First-principles data

crystal	symmetry	case	method	remark	result
reaction PhEt* + O* → cyclo[C(CHCH3)CHCHCHCHCH]* + OH* on Ru(10-11)	-	PhEt: ethylbenzene	optB88-vdW//rev-vdW-DF2	the same calculation in rev-vdW-DF2 missed its lab check	activation barrier from the separately adsorbed reactants 1.32 eV
(10-14) CoCl2 with one additional CoCl2 unit	-	surface unit cell of 1.49 nm²	r2SCAN+rVV10	-	highest occupied level of the slab (relative to vacuum) -6.52 eV; lowest unoccupied level of the slab (relative to vacuum) -5.66 eV
gas-phase reaction GeF4(NCMe) → GeF4 + MeCN	-	NCMe: acetonitrile	PBE0-D3(BJ)	not checked against measurements	bond dissociation enthalpy at 298 K 27.2 kJ/mol; reaction entropy at 298 K and 1 bar 126 J/(mol K)
anatase TiO2	-	N atom occupying an O lattice site complexed with a F atom occupying an O lattice site, net charge 0 e	r2SCAN	-	Bader charge of Ti (one atom 1.5 Å from the defect's centre) 2.25 e; Bader charge of Ti (one atom 1.6 Å from the defect's centre) 2.26 e; Bader charge of O (mean over 2 atoms 2.6 Å from the defect's centre) -1.17 e; Bader charge of O (mean over 2 atoms 2.7 Å from the defect's centre) -1.16 e; Bader charge of O (one atom 2.9 Å from the defect's centre) -1.17 e; Bader charge of O (one atom 3.0 Å from the defect's centre) -1.15 e
gas-phase dissociative electron attachment e⁻ + Ga(EtCp) → Ga⁻ + EtCp	-	-	B2GP-PLYP-D3(BJ)//ωB97X-D3(BJ)	not checked against measurements; an atom's spin-orbit lowering may be too small	thermochemical threshold energy at 0 K 3.49 eV
neutral Ti atom interacting with a neutral Ag atom in vacuum	-	ΔE = E_pair − ΣE_atom, lowest electronic state identified	scalar-relativistic r2SCAN	not checked against measurements	interaction energy (0.25 Å apart) 10600.1 eV; interaction energy (0.3 Å apart) 6946.5 eV; interaction energy (0.35 Å apart) 4665.0 eV; interaction energy (0.4 Å apart) 3264.0 eV; interaction energy (0.45 Å apart) 2353.4 eV; interaction energy (0.5 Å apart) 1742.0 eV
C2H6* → 2 CH3* on Ir(111)	-	-	harmonic transition-state theory on optB88-vdW//rev-vdW-DF2	the same calculation in rev-vdW-DF2 missed its lab check on barriers; only an estimate, as no saddle converged	log10 of the forward rate constant in s⁻¹ (200 °C) -8.1; log10 of the forward rate constant in s⁻¹ (300 °C) -4.9; log10 of the forward rate constant in s⁻¹ (400 °C) -2.7; log10 of the backward rate constant in s⁻¹ (300 °C, per site at unit coverages) -5.0; log10 of the reaction probability per collision from the gas (300 °C) -16.4
gas-phase dissociative electron attachment e⁻ + ScH(OMe)2 → Sc(OMe)2⁻ + H	-	-	CCSD(T)//ωB97X-D3(BJ)	not checked against measurements	thermochemical threshold energy at 0 K 2.28 eV
Fe	No. 229	cleavage along a (110) plane doped with Pd at Fe sites, 4.55 Pd atoms/nm² (1 per 4 primitive surface cells), charge-neutral supercell, cleaved between atomic layers 1.97 Å apart	PBEsol	-	largest atomic magnetic moment (at a rigid opening of 2.2 Å) 2.75 μB; largest atomic magnetic moment (rigidly separated, far apart) 2.72 μB
SiCl3N(CH3)2 on a tetragonal MoSi2(110) surface terminated by both Mo and Si atoms	-	-	r2SCAN+rVV10//rev-vdW-DF2	the same calculation in rev-vdW-DF2 missed its lab check on binding energies	harmonic free energy of adsorption at 10 Pa (200 °C) -0.11 eV; harmonic free energy of adsorption at 10 Pa (300 °C) 0.18 eV; harmonic free energy of adsorption at 10 Pa (400 °C) 0.46 eV
decomposition of surface-bound SiHCH3 to surface-bound SiCH3 and hydrogen adatom on Co(0001)	-	-	r2SCAN+rVV10//rev-vdW-DF2	the same calculation in rev-vdW-DF2 missed its lab check	activation barrier from the adsorbed reactant 0.00 eV
wurtzite GaN	P63mc	Ga on N's site, in its lowest form at each charge	HSE06	not checked against measurements	relaxation volume (charge +1, Fermi level at the valence band top) 18.1 Å³; relaxation volume (charge +1, Fermi level at the conduction band bottom) 24.2 Å³; slope of the formation energy with tensile biaxial strain in the (001) plane (charge +1, Fermi level at the valence band top) -355 meV/%; slope of the formation energy with tensile strain under uniaxial stress along [100] (charge +1, Fermi level at the valence band top) -121 meV/%
uncovered TiN(100) surface	-	reaction HfCp(NMe2)3 → Hf(C5H5)(NMe2)2* + NMe2* (dissociative adsorption), surface cell area 1.16 nm²	rev-vdW-DF2//r2SCAN+rVV10	r2SCAN+rVV10 missed its lab check on barriers; crowded by its periodic images; its electronic state is in doubt	activation barrier (from the adsorbed state) 0.82 eV; transition-state energy (relative to the separated reactants) -0.84 eV; reverse barrier 1.42 eV; overall barrier (largest rise from any state to a later one) 0.82 eV
otherwise H-covered Si(001)-(2×1) with SB steps (nonrebonded)	-	reaction SiH2(g) → SiH2* (addition to dangling bonds; the Si atom bridges the two sites) at two neighbouring atoms of a step's edge (bare Si and bare Si), surface cell area 4.73 nm²	r2SCAN+rVV10	its electronic state is in doubt	zero-point correction to the activation barrier (from the adsorbed state) -0.03 eV
gaseous SiH(OH)2	-	name: hydridodihydroxosilicon	r2SCAN-D4//ωB97X-D3(BJ)	not checked against measurements	vertical ionization energy 8.19 eV; adiabatic ionization energy 6.99 eV; vertical electron affinity 0.26 eV; adiabatic electron affinity 0.92 eV; anion vertical detachment energy 1.64 eV
Fe grown pseudomorphically on Pt(111)	-	-	RPBE	the same calculation in r2SCAN+rVV10 missed its lab check on wetting	energy per atom to add monolayer 1 from the unstrained bulk metal (negative if it wets) 0.17 eV; energy per atom to add monolayer 2 from the unstrained bulk metal 0.10 eV; energy per atom to add monolayer 3 from the unstrained bulk metal 0.18 eV; change in surface energy from the first monolayer, against the bulk metal 0.39 J/m²; binding energy per atom of the first monolayer against free atoms (positive if bound) 4.10 eV; energy per atom to bury the first monolayer under the substrate's top layer -0.93 eV
Nb	No. 229	[1-11]-oriented step edge on the (110) face, no reconstruction, monolayer-high, from the (6 5 -1) vicinal surface with 14.8 Å wide terraces	RPBE on rescaled PBEsol geometries	such dipoles came out smaller than the few measured ones	step dipole moment per period (positive if it lowers the work function) 0.291 D
α-cristobalite SiO2(101) at a single-silanol coverage of 4.9 groups/nm²	-	etch step (*O)3SiCl + HF(g) → (*O)3SiF + HCl(g) (HF replacing Cl), 1.63 nm² supercell	HSE06-D3(BJ)//r2SCAN+rVV10	r2SCAN+rVV10 missed its lab check on barriers; a higher saddle may lie on the way	activation barrier (from the adsorbed state) 1.92 eV; transition-state energy (relative to the separated reactants) 1.24 eV; reverse barrier (from the adsorbed products) 2.01 eV
initially bare Cu(111), after adsorbing 27.3 H per nm²	-	reaction H(g) → H(surface), 0.66 nm² cell	r2SCAN+rVV10	this method missed its lab check; a rebuilt layer, which a real surface needn't reach	mean reaction energy (from zero up to this coverage) -2.37 eV
amorphous Si4O5N2	-	reaction Si-O + H2O → Si-OH + H-O of one molecule with one Si-O bond, lowest found in a search over such bonds	r2SCAN+rVV10	barely checked against measurements; a learned potential made the glass; probably about 0.2 eV too low, to judge by coupled cluster on molecules	transition-state energy (relative to the free gas and the empty glass) -0.06 eV
amorphous In-Ga-Zn oxide (In:Ga:Zn = 2:1:1)	-	O atom (bonded to 3 In and 1 Zn; 2.76 Å from the defect) at interstitial H (charge -1; as a hydroxyl; nearest metals In at 2.5 Å, In at 2.7 Å, Zn at 2.7 Å, In at 2.8 Å and Ga at 3.0 Å)	r2SCAN	such values missed their lab check; a learned potential made the glass; metals trap two of the electrons, and in HSE06 such forms are almost never as stable as charge +1; includes a lasting rearrangement of the glass	quadrupole coupling C_Q of ¹⁷O 3.22 MHz; field-gradient asymmetry η 0.17
neutral Ca atom interacting with a neutral Tc atom in vacuum	-	ΔE = E_pair − ΣE_atom, lowest electronic state identified	scalar-relativistic ωB97M-V	not checked against measurements	interaction energy (0.6 Å apart) 869.1 eV; interaction energy (0.7 Å apart) 520.6 eV; interaction energy (0.8 Å apart) 307.2 eV; interaction energy (0.9 Å apart) 184.0 eV; interaction energy (1 Å apart) 114.0 eV; interaction energy (1.1 Å apart) 72.32 eV
Mo(110) + 4.8 F/nm² (adsorbed on the bare surface)	-	reaction 1/2 F2(g) → F(surface), surface unit cell of 0.84 nm²	r2SCAN+rVV10	this method missed its lab check	mean reaction energy (from zero up to this coverage) -4.36 eV; mean reaction energy (from 3.6 per nm² up to this coverage) -4.34 eV
gas-phase reaction InCp + NH3 → In(NH2) + CpH	-	-	r2SCAN-D4//PBE0-D3(BJ)	not checked against measurements; the saddle lies below the separated products; the barrier from the reactants' complex may be much higher	activation enthalpy at 298 K (one step, from separated reactants) 92.6 kJ/mol
reaction ZrCp2* → Zr(cyclo[CCHCHCHCH])(Cp)* + H* on Si-terminated ZrSi2(021) (axes c < a < b)	-	-	rev-vdW-DF2	this method missed its lab check	activation barrier from the adsorbed reactant 0.47 eV
Si on Hf's site in a stack of monoclinic HfO2(010) between TiN(001) electrodes with 3.7 more O per nm²	-	3.6 Å from the electrode's outer plane at interface 1, in the monoclinic HfO2, at a site bonded to 6 O, 9.4×10¹³ per cm²	PBEsol	one site in one model; includes a wider rearrangement of the stack; only its sign was checked against measurements	shift of the electron barrier (positive if the effective work function rises) -0.10 eV
pre-reaction complex of the gas-phase reaction Al(CH3)3 + Si(O)(OSiH3)3 → Al(CH2)(CH3)2 + Si(OH)(OSiH3)3	-	doublet; second reactant: a molecular model of a non-bridging oxygen, which is an Si-O radical; surface modeled: silica	PW6B95-D3(BJ)//ωB97X-D3(BJ)	not checked against measurements	enthalpy at 298 K relative to the separated reactants -278.0 kJ/mol
gaseous CF3CF2C(O)C(CF3)2	-	-	ωB97M-V//ωB97X-D3(BJ)	not checked against measurements	adiabatic electron affinity 4.20 eV
vacuum-separated Hf0.5Zr0.5O2 (-101) slab containing 6 cation layers and constructed from the monoclinic structure (space group P21/c)	-	bare, with alternating planes of hafnium and zirconium	HSE06 on r2SCAN+rVV10 geometries	not checked against measurements; the k-mesh can miss a band edge	ionisation energy (mean of both faces) 7.49 eV; electron affinity (mean of both faces) 1.77 eV; calculated band gap (counting any surface states) 5.72 eV
hydroxylated α-Al2O3(0001) with 15.3 bridging OH/nm²	-	reaction O-H* + O-SiH2I* → (O)2SiH2* + HI (later ligand exchange; following O-H* + SiH2I2 → O-SiH2I* + HI; the grafted Si is bonded to one O of the surface), surface cell area 1.37 nm²	r2SCAN+rVV10	not checked against measurements	reaction energy (to the separated products, at the best site found) 0.62 eV
CoSi2	No. 225	isolated 0.61 nm thick (111) slab, 6-atomic-layer slab, both surfaces Si-terminated, unrelaxed spacing of 0.77 Å to the subsurface Co layer, ordered N adlayer (8.2 atoms/nm²) on the top surface, T = 300 K, transport along [1-21]	r2SCAN	not checked against measurements; the adsorbed layer is unstable against desorbing as molecules	ballistic conductance per width 5.33 G₀/nm; ballistic conductance per cross-sectional area 0.673 ×10¹⁵ S/m²; ratio to the bulk's ballistic conductance per area 0.829; ratio to the bulk's conductivity (at the same constant relaxation time) 0.452; ratio to the clean film's ballistic conductance (along the same crystal direction) 0.649
the reaction CH2NH* → CH2* + NH* on Co/Si-terminated CoSi(100)	-	-	rev-vdW-DF2	not checked against measurements	reaction energy (each species adsorbed separately) 0.30 eV